Calculated properties

Ir8Cu in I4/mmm, (110) surface, 17.2 Å film by DFT (r2SCAN) -> γ$_{surf}$ 3.05 J/m²
Ir3Zn2 in R-3m, (10-11) surface, 4.7 Å film by DFT (PBEsol) -> avg. NN distance r$_{NN}$ 2.509 Å, film thickness (nucleus to nucleus) 4.489 Å, min. internuclear distance 2.461 Å